Within PBE0-D3(BJ)//ωB97X-D3(BJ), the gas-phase DI channel e⁻ + HfCl₂(NH₂) → 2e⁻ + HfCl(NH₂)⁺ + Cl (remark: not checked against measurements) is found to have a 0 K thermochemical threshold energy of 12.05 eV.
Within PBE0-D3(BJ)//ωB97X-D3(BJ), the gas-phase ion-pair formation e⁻ + TiCp(OMe)3 → Ti(OMe)3⁺ + Cp⁻ + e⁻ (remark: not checked against measurements) is found to have a 0 K thermochemical threshold energy of 7.79 eV.
dissociative electron capture by gaseous AlOF₂ to give AlOF⁻ and atomic fluorine was studied in CCSD(T)//ωB97X-D3(BJ) (remark: not checked against measurements), where its 0 K thermochemical threshold energy equals 3.37 eV.
Within PBE0-D3(BJ)//ωB97X-D3(BJ), the gas-phase dissociative ionization e⁻ + CH2=CF → CF + CH2⁺ + 2 e⁻ (parent molecule: 1-fluorovinyl radical) (remark: not checked against measurements) is found to have a 0 K thermochemical threshold energy of 15.94 eV.
Within PBE0-D3(BJ)//ωB97X-D3(BJ), the dissociation of an isolated (CF₃)₂CHOH molecule into (CF₃)₂COH and H⁻ upon capture of a free electron (parent molecule: hexafluoroisopropanol) (remark: not checked against measurements) is found to have a 0 K thermochemical threshold energy of 3.28 eV.
the gas-phase dissociative electron attachment e⁻ + FSO3H → SO2(OH) + F⁻ (parent molecule: fluorosulfonic acid) was studied in B2GP-PLYP-D3(BJ)//ωB97X-D3(BJ) (remark: not checked against measurements), where its 0 K thermochemical threshold energy equals 1.07 eV.
Within CCSD(T)//ωB97X-D3(BJ), the gas-phase dissociative ionization e⁻ + SiMe2F → SiMeF + CH3⁺ + 2 e⁻ (remark: not checked against measurements) is found to have a 0 K thermochemical threshold energy of 12.11 eV.
Within r2SCAN-D4//ωB97X-D3(BJ), the gas-phase dissociative ionization e⁻ + Zr(CH2tBu)Cl3 → Zr(CH2tBu)Cl2⁺ (rearranged) + Cl + 2 e⁻ (remark: not checked against measurements) is found to have a 0 K thermochemical threshold energy of 11.35 eV.
the gas-phase ion-pair formation e⁻ + ZrMeF → ZrMe⁺ + F⁻ + e⁻ was studied in PBE0-D3(BJ)//ωB97X-D3(BJ) (remark: not checked against measurements; a ground state's spin is unsure), where its 0 K thermochemical threshold energy equals 9.57 eV.
Within ωB97M-V//ωB97X-D3(BJ), the gas-phase ion-pair formation e⁻ + SMe → CH3⁺ + S⁻ + e⁻ (parent molecule: methanethiyl radical) (remark: not checked against measurements) is found to have a 0 K thermochemical threshold energy of 10.79 eV.
the gas-phase DI channel e⁻ + GaClBr → 2e⁻ + GaCl⁺ + Br was studied in CCSD(T)//ωB97X-D3(BJ) (remark: not checked against measurements), where its 0 K thermochemical threshold energy equals 11.35 eV.
Within r2SCAN-D4//ωB97X-D3(BJ), dissociative electron capture by gaseous RuCl(NH₂) to give Ru(NH₂)⁻ and atomic chlorine (remark: not checked against measurements; a ground state's spin is unsure) is found to have a 0 K thermochemical threshold energy of 3.43 eV.
the reaction MnO₃(g) + e⁻ → MnO₂⁺(g) + O⁻(g) + e⁻ was studied in CCSD(T)//ωB97X-D3(BJ) (remark: not checked against measurements; some of this molecule's thresholds have a large triples correction; spin-contaminated; a ground state's spin is unsure), where its 0 K thermochemical threshold energy equals 12.74 eV.
the dissociation of an isolated AsOI molecule into AsO and I⁻ upon capture of a free electron was studied in r2SCAN-D4//ωB97X-D3(BJ) (remark: not checked against measurements), where its 0 K thermochemical threshold energy equals -0.67 eV.
Within r2SCAN-D4//ωB97X-D3(BJ), the dissociation of an isolated HfH₂F₂ molecule into HfHF₂ and H⁻ upon capture of a free electron (remark: not checked against measurements) is found to have a 0 K thermochemical threshold energy of 2.64 eV.
Within B2GP-PLYP-D3(BJ)//ωB97X-D3(BJ), the reaction SiF₂(OH)(g) + e⁻ → SiF(OH)⁺(g) + F⁻(g) + e⁻ (remark: not checked against measurements) is found to have a 0 K thermochemical threshold energy of 10.94 eV.
Within B2GP-PLYP-D3(BJ)//ωB97X-D3(BJ), the gas-phase dissociative electron attachment e⁻ + InMe(SiMe3) → InMe + SiMe3⁻ (remark: not checked against measurements) is found to have a 0 K thermochemical threshold energy of 0.31 eV.
Within ωB97M-V//ωB97X-D3(BJ), the production of SiCl₃⁻ plus Co(CO) by dissociative attachment of a free electron to vapor-phase Co(SiCl₃)(CO) (remark: not checked against measurements; spin-contaminated) is found to have a 0 K thermochemical threshold energy of 0.10 eV.
the gas-phase negative-ion formation process HfBr + e⁻ → Br⁻ + Hf was studied in B2GP-PLYP-D3(BJ)//ωB97X-D3(BJ) (remark: not checked against measurements; spin-contaminated; an atom's spin-orbit lowering may be too small), where its 0 K thermochemical threshold energy equals 1.17 eV.
Within PBE0-D3(BJ)//ωB97X-D3(BJ), the gas-phase dissociative ionization e⁻ + RhMeCl → RhCl + CH3⁺ + 2 e⁻ (remark: not checked against measurements) is found to have a 0 K thermochemical threshold energy of 12.12 eV.
F⁺ fragment ion production via e⁻ + PdOF → PdO + F⁺ + 2e⁻ in the gas phase was studied in B2GP-PLYP-D3(BJ)//ωB97X-D3(BJ) (remark: not checked against measurements), where its 0 K thermochemical threshold energy equals 21.24 eV.
the gas-phase dissociative electron attachment e⁻ + Ru(MeCp) → Ru + MeCp⁻ was studied in ωB97M-V//ωB97X-D3(BJ) (remark: not checked against measurements; an atom's spin-orbit lowering may be too small), where its 0 K thermochemical threshold energy equals 1.65 eV.
the gas-phase dissociative electron attachment e⁻ + SnH2Et2 → SnHEt2 + H⁻ was studied in PBE0-D3(BJ)//ωB97X-D3(BJ) (remark: not checked against measurements), where its 0 K thermochemical threshold energy equals 2.51 eV.
the gas-phase DI channel e⁻ + TiClBr₃ → 2e⁻ + TiClBr₂⁺ + Br was studied in CCSD(T)//ωB97X-D3(BJ) (remark: not checked against measurements; some of this molecule's thresholds have a large triples correction), where its 0 K thermochemical threshold energy equals 11.94 eV.